{"compound": "SrSnO2", "space_group": "P21/c", "method": "SevenNet-l3i5+D3(BJ) (machine-learned potential)", "bulk modulus [GPa]": 51}
{"compound": "B3N2P(100) surface", "space_group": "Imm2", "system": "t_film = 5.5 Å", "method": "PET-OMat-S+D3(BJ) (machine-learned potential)", "specific surface energy [J m-2]": 1.63}
{"compound": "KLaFeTaO6", "space_group": "P4mm", "system": "nitrogen-on-oxygen substitution (site 1 of 4), 8.33% N doping", "method": "WC", "remark": "not the ground state", "mean density of states in a window of roughly ±0.4 eV centred on E_F [states/eV per atom]": 0.255, "near-E_F spin polarization [%]": -49.19, "total spin moment m_s of the cell [Bohr magnetons]": 6.666, "largest local magnetic moment (spin contribution) [Bohr magnetons]": 2.821}
{"compound": "face-centered cubic cobalt(001) surface", "system": "t_film = 5.3 Å", "method": "GGA-PBE", "vacuum work function [eV]": 4.69, "experiment": "Co (fcc, Fm-3m): work function 5 eV"}